Computed values

1. clean Co(0001) single-crystal surface, ordered monolayer of the phosphonic acid C6H6F9O3P (R-PO(OH)2 → RPO3H* + ½ H2, R = 1H,1H,2H,2H-perfluorohexyl), 3.81 molecules/nm², 2 per cell: r2SCAN+rVV10 on rev-vdW-DF2 geometries (remark: this kind of calculation missed its lab check; such changes were mostly too negative) work-function modification Δϕ due to the coating -0.37 eV
2. SiH3Cl(ads) on NiSi2(111) (Si-term., 5.2 CH2CHCH2/nm² preadsorbed), supercell area of 1.15 nm²: rev-vdW-DF2 (remark: the surface itself rearranges; the layer has a lower arrangement that the search missed; the search may have missed a lower arrangement of the layer) length of the Si–H bond in the adsorbed state 1.49 Å, length of the Si–Cl bond in the adsorbed state 2.07 Å
3. amorphous-phase Ga2O3, Ga atom (bonded to 5 O; 3.92 Å from the defect) at interstitial H (charge -1; as a hydroxyl; nearest metals Ga at 2.4 Å, Ga at 2.5 Å, Ga at 2.7 Å, Ga at 2.9 Å and Ga at 3.2 Å): HSE06 on r2SCAN geometries (remark: such values missed their lab check; a learned potential made the glass; metals trap two of the electrons; includes a lasting rearrangement of the glass) NQCC C_Q for Ga-71 10.1 MHz
4. uncovered (111) face of rhodium, Br atom (bonded to Ti, and to 3 Rh of the surface) of intact adsorbed TiBr4, at a coverage of 1.01/nm²: r2SCAN+rVV10 (remark: partly dissociated, with a bond stretched by over 18%) length of the Br–Ti bond 2.86 Å, shortest Br–Rh_surf bond distance 2.58 Å, maximum Br–Rh bond distance to the substrate 3.01 Å, vertical distance above the highest heavy atom of the adsorbate-free surface 2.2 Å
5. BCl3 on a Ge(100)-(2×1) slab whose dimers each hold one SH and one H, with all SH on the same side of the row, molecularly adsorbed at 0.78 per nm²: r2SCAN+rVV10 net atoms-in-molecules (Bader) charge on the adsorbate -0.20 e, vacuum level shift ΔE_vac due to adsorption 0.29 eV
6. gaseous MoO2Cl, name: chlorodioxomolybdenum: G0W0@ωB97X-D3(BJ)//ωB97X-D3(BJ) (remark: not checked against measurements) IE of occupied level 7, numbered from the top with degenerate levels merged 14.2 eV, IE of occupied level 8, numbered from the top with degenerate levels merged 14.4 eV, IE of occupied level 9, numbered from the top with degenerate levels merged 14.5 eV, IE of occupied level 10, numbered from the top with degenerate levels merged 15.0 eV, IE of occupied level 11, numbered from the top with degenerate levels merged 15.3 eV, IE of occupied level 12, numbered from the top with degenerate levels merged 25.3 eV
7. dissociation of adsorbed CH3OH into adsorbed CH3O and H on Cl-precovered Mo(110) (8.9 Cl atoms per nm²), supercell area of 1.12 nm²: harmonic transition-state theory on r2SCAN+rVV10//rev-vdW-DF2 (remark: the same calculation in rev-vdW-DF2 missed its lab check on clean surfaces' barriers; the layer rearranges into a higher form than its reference, and a lower one may exist) log10 kb (s⁻¹ per site, unit coverages) at 300 °C -0.9
8. amorphous Ir48Ta12N40, melt-quenched, atoms at rest: r2SCAN + Kubo-Greenwood on PBEsol geometries (remark: this method missed its lab check on glasses; some light atoms bonded to each other; its elements have begun to separate, so it may depend on the cell's size; not fully relaxed; a learned potential made the glass) ρ_res 236 μΩ cm
9. amorphous InGaZnO4 with 6.9 OH per nm², surface O atom (bonded to Ga and In, and to Sn of the adsorbate; 0.4 Å below the adsorbate-free surface's top heavy atom) beside the adsorbed product of the step O-SnMe(NMe2)2* + H2O → O-SnMe(NMe2)(OH)* + HNMe2 (earlier: SnMe(NMe2)3 binds at O-H and loses NMe2 as HNMe2), coverage 0.86 per nm²: r2SCAN ΔSCF on r2SCAN+rVV10 geometries (remark: its lab check passed, but had no case like this; one small patch, and a learned potential made the glass; the surface is metastable, as it has a lower form; the product may have lower forms) binding energy Eb of the oxygen 1s level with respect to the vacuum level of the surface without adsorbates (calibrated to one measured line) 535.05 eV, O 1s relative binding energy (substrate line set to zero) 0.50 eV, O 1s BE shift from the substrate line (initial-state part only) 0.24 eV, relaxation contribution to the O 1s chemical shift with respect to the substrate peak 0.26 eV
10. Cl/Si(100)-(2×1) (1 ML, one Cl per dimer atom), surface Si atom (bonded to 3 Si, and to Si of the adsorbate; 1.9 Å below the adsorbate-free surface's top heavy atom) beside reacted SiH2 (turned into ClH2Si (with Cl from the slab, on Si)), at a coverage of 0.85/nm²: HSE06 ΔSCF on r2SCAN+rVV10 geometries (remark: its lab check passed, but had no case like this; other products may be lower) binding energy Eb of the silicon 2p3/2 level with respect to the vacuum level of the surface without adsorbates (calibrated to one measured line) 105.09 eV, Si 2p3/2 relative binding energy (substrate line set to zero) 0.02 eV
11. 4H-SiC(0001) surface with each topmost Si atom capped by one H atom, F atom (in HF, which has no bond to the surface; bonded to H; donating an H bond to F) of reacted F2 (split into F (on Si) and HF (with H from the slab, with no bond to the surface)), at a coverage of 1.02/nm²: HSE06 ΔSCF on r2SCAN+rVV10 geometries (remark: not checked against measurements; other products may be lower) F 1s core-level shift (CLS) from F bonded to F in the free F2 molecule -5.24 eV
12. entrance-channel complex of the gas-phase W(CH3)3Br2 + Al(CH3)3 → W(CH3)4Br + Al(CH3)2Br exchange reaction, doublet spin state: r2SCAN-D4//ωB97X-D3(BJ) (remark: not checked against measurements; strong spin-orbit coupling is left out) relative enthalpy at 298 K (vs. separated reactants) -37.4 kJ mol⁻¹